LiGaS2 (Pna21), gap: HSE06, wavelength: 193, period: 100, width: 30, height: 150
functional: an index that was given by hand
remark: with an index that was given by hand
wire grid's extinction ratio at 193 nm: 62.0 dB
wire grid's transmittance at 193 nm: 28 %
film's refractive index n at 193 nm: 2.22
film's extinction coefficient k at 193 nm: 1.17

TiV2O7 (Pa-3)
functional: Meep, on r2SCAN with the gap of HSE06
wire grid's extinction ratio at 193 nm: 16.8 dB
wire grid's transmittance at 193 nm: 27 %